First-principles data

[DFT-PBEsol] In₄GaAlN₆ (R3), Ge_In center (site 2 of 2), 1 of 8 replaced: substitution energy = 0.56 eV
[SCAN+rVV10] Rb₂AcOsO₆ (Fm3̄m), Sr_Rb center, 1 of 8 replaced (remark: doubtful: it includes the strain energy of another functional's geometry): substitution energy = -2.39 eV
[SOGGA] CaYPd₄In₂ (P6̄m2), W_Ca center, 1 of 4 replaced (remark: doubtful: it includes the strain energy of another functional's geometry): substitution energy = 3.47 eV
[DFT-HSE06] Sc₂VO₅ (I4̄), Sb_V center (4-fold site), 1 of 5 replaced (remark: doubtful: it includes the strain energy of another functional's geometry): substitution energy = 4.57 eV
[DFT-HSE06] ordered PbSe₀.₅Te₀.₅ (Pmm2), Bi_Se center, 1 of 8 replaced (remark: doubtful: it includes the strain energy of another functional's geometry): substitution energy = 2.02 eV
[DFT-r2SCAN] Sc₂GeTe (R3̄m), Sb_Te center, 1 of 7 replaced: substitution energy = 1.18 eV
[DFT-r2SCAN] Sn₇Ge₂Si₅ (Imm2), In_Sn center (site 6 of 7), 1 of 14 replaced: substitution energy = -0.02 eV
[vdW-DF2] Ga₂Al₄N₃P₃ (Cm), Si_Ga center (4-fold site), 1 of 4 replaced (remark: doubtful: it includes the strain energy of another functional's geometry): substitution energy = 0.57 eV
[DFT-PBEsol] Li₂BaSiSSe₃ (Cm), Br_Se center (site 1 of 2), 1 of 12 replaced: substitution energy = 0.93 eV
[DFT-r2SCAN] MgNi₂O₄ (Cmcm), Sn_Ni center, 1 of 12 replaced: substitution energy = -1.85 eV
[r2SCAN-L] A15 Nb₃Si (Pm3̄n), Pt_Si center, 1 of 8 replaced (remark: doubtful: it includes the strain energy of another functional's geometry): substitution energy = -0.36 eV
[r2SCAN+rVV10] ordered Ge₀.₁₂₅Si₀.₈₇₅ (R3m), Sb_Si center (site 12 of 14), 1 of 42 replaced: substitution energy = 1.14 eV
[DFT-r2SCAN] Ca6SeTe5 (C2/m), I substituting for Te (site 1 of 3), 1 in 20 (remark: doubtful): substitution energy = 0.81 eV
[MACE-MPA-0 (machine-learned potential)] double perovskite Sr₂AlTaO₆ (Fm3̄m), Zn_Ta center, 1 of 4 replaced: substitution energy = 10.88 eV
[SCAN+rVV10] SC16 GaAs, Pt_Ga center, 1 of 32 replaced (remark: doubtful: it includes the strain energy of another functional's geometry): substitution energy = 0.68 eV
[DFT-PBEsol] Ba₂AuAg₃Sn₄ (C222), Cs_Ba center, 1 of 6 replaced: substitution energy = 2.06 eV
[DFT-r2SCAN] Cd₅HgSeTe₅ (P3m1), Ga_Hg center, 1 of 4 replaced: substitution energy = 0.24 eV
[DFT-HSE06] ordered Sn₀.₄Ge₀.₂Si₀.₄ (C2/m), In_Ge center, 1 of 6 replaced (remark: doubtful: the cell isn't fully relaxed): substitution energy = 0.81 eV
[DFT-HSE06] PtCuZn₃Sn₂ (P6₃/mmc), Bi_Sn center, 1 of 12 replaced: substitution energy = 0.58 eV
[DFT (LDA)] rock-salt HfC, Ni_Hf center, 1 of 16 replaced (remark: doubtful: it includes the strain energy of another functional's geometry): substitution energy = 6.13 eV
[DFT-HSE06] rock-salt BaO (Fm-3m), Cs substituting for Ba, 1 in 27: substitution energy = 4.50 eV
[PET-MAD-S 1.6 (machine-learned potential)] Ta₅NbC₃ (P3m1), Mo_Ta center (site 4 of 5), 1 of 20 replaced: substitution energy = 0.88 eV
[r2SCAN+rVV10] Hf₄NiSi (I422), Au_Ni center, 1 of 4 replaced: substitution energy = 0.01 eV
[rVV10] 1T-TiSe₂, Au_Ti center, 1 of 9 replaced: substitution energy = 4.13 eV
[MACE-MPA-0 (machine-learned potential)] CsCl-type PdAl, Mn_Pd center, 1 of 16 replaced: substitution energy = 1.30 eV
[DFT-HSE06] Pt₆AuSn (P4/mmm), Cu_Au center, 1 of 4 replaced: substitution energy = -0.66 eV
[SevenNet-0 (machine-learned potential)] MgRh₄Zn₂In (P4/mmm), Al_Mg center, 1 of 4 replaced: substitution energy = -1.17 eV
[rVV10] TiPdTe₄ (P3̄m1), Pt_Pd center, 1 of 4 replaced: substitution energy = -0.29 eV
[DFT-HSE06] In3BN4 (P63mc), P substituting for N (site 1 of 2), 1 in 16: substitution energy = 1.01 eV
[mBEEF] Al5S8 (F-43m), P substituting for S (3-fold site), 1 in 32 (remark: doubtful: it includes the strain energy of another functional's geometry): substitution energy = -0.43 eV
[DFT-PBEsol] Si4C (I41/amd), Ge substituting for Si (next to 2 C), 1 in 40: substitution energy = 0.43 eV
[r2SCAN+D3(BJ)] In₆AlP₆As (R3m), Sn_In center (site 1 of 6), 1 of 18 replaced (remark: doubtful): substitution energy = 1.44 eV